compound; symmetry; case; method; remark; result
NiFe₃Co₄; P4̄m2, No. 115; -; MS-PBEl; -; "density of states within about 0.2 eV of the Fermi level 0.596 states/eV per atom; spin polarisation near the Fermi level -51.67 %; largest spin moment on one atom 2.750 μB"
Sn₂ZrTe₆; P3̄m1, No. 164; -; r2SCAN+D3(BJ); doubtful: two programs disagree under rev-vdW-DF2; density of states within about 0.2 eV of the Fermi level 0.274 states/eV per atom
Hf3Pt4; I4/mmm; -; rSCAN; -; density of states within about 0.2 eV of the Fermi level 0.560 states/eV per atom
AlSnMg₆; P4/mmm, No. 123; under biaxial strain of +1.5% in the (100) plane; r2SCAN; -; "density of states within about 0.2 eV of the Fermi level 0.397 states/eV per atom; energy relative to the unstrained cell 3.089 meV/atom; mean in-plane stress, positive in tension 1.298 GPa"
Au₄Pt; Immm, No. 71; -; LDA (VWN); -; density of states within about 0.2 eV of the Fermi level 0.382 states/eV per atom
Ir₄N; Pm3̄m, No. 221; -; r2SCAN; -; "density of states within about 0.2 eV of the Fermi level 1.408 states/eV per atom; elastic constant C44 30.53 GPa"
NiIrMo; P2₁/m, No. 11; biaxially strained by -1.5% in the (001) plane, cell otherwise fixed; HSE06; -; "density of states within about 0.2 eV of the Fermi level 0.526 states/eV per atom; energy relative to the unstrained cell 13.02 meV/atom; mean in-plane stress, positive in tension -10.89 GPa"
TaS₂; R3̄m, No. 166; -; r2SCAN+rVV10; -; "density of states within about 0.2 eV of the Fermi level 0.502 states/eV per atom; mean Fermi velocity 5.335 10⁵ m/s"
Ta5W4Ni; P4/mmm; -; PBEsol; -; "density of states within about 0.2 eV of the Fermi level 0.833 states/eV per atom; shear modulus (Hill average) 76.22 GPa; Young's modulus (Hill average) 207.7 GPa; elastic constant C11 369.7 GPa; elastic constant C12 211.3 GPa; elastic constant C13 182.4 GPa"
Hf3In2; R-3m; -; SCAN+rVV10; -; density of states within about 0.2 eV of the Fermi level 0.909 states/eV per atom
WRh2; I4/mmm; -; r2SCAN; -; "density of states within about 0.2 eV of the Fermi level 0.656 states/eV per atom; mean Fermi velocity 5.983 10⁵ m/s; shear modulus (Hill average) 137.4 GPa; Young's modulus (Hill average) 354.4 GPa; elastic constant C11 524.5 GPa; elastic constant C12 134.6 GPa"
PtAg3; I4/mmm; -; WC; -; "density of states within about 0.2 eV of the Fermi level 0.293 states/eV per atom; mean Fermi velocity 9.307 10⁵ m/s"